Simulation summary

Calculations on the band of the bend of SiH bonded to three Si (6 modes per cell) at the reacting site before the step SiHCl3(g) → SiHCl2* + Cl* (at two bonded surface atoms (bare Si and bare Si)) on H-terminated Si(110) (apart from the reaction site) (cell area 1.3 nm²) with DFT-PBEsol (remark: not checked against measurements) yield an out-of-plane IR intensity per cell of 2.4 km/mol.